DFT results

reaction HfHCpN* → HfHN* + (Cp)* on Hf/N-terminated HfN(100); harmonic transition-state theory on rev-vdW-DF2 (remark: this method missed its lab check on barriers; DFT didn't follow the whole path); log10 of the forward rate constant in s⁻¹ (200 °C) -2.7; log10 of the forward rate constant in s⁻¹ (300 °C) 0.0; log10 of the forward rate constant in s⁻¹ (400 °C) 2.0; log10 of the backward rate constant in s⁻¹ (300 °C, per site at unit coverages) 7.1
Si28B6P4O75 model of BPSG with three B and two P for every 14 Si, reaction B-O + HBr → B-Br + H-O of one molecule with one B-O bond, at one 1.38 Å bond picked for a low transition state, with the attacked B bonded to 3 O, and the leaving O to 1 B and 1 Si at an angle of 127° to the bond; r²SCAN+rVV10 (remark: the glass is a bond-switching model); zero-point correction to the energy of the molecule beside the bond before it reacts (relative to the free gas and the empty glass) 0.05 eV; zero-point correction to the transition-state energy (relative to the free gas and the empty glass) 0.04 eV; zero-point correction to the reaction energy (from the free gas and the empty glass) 0.12 eV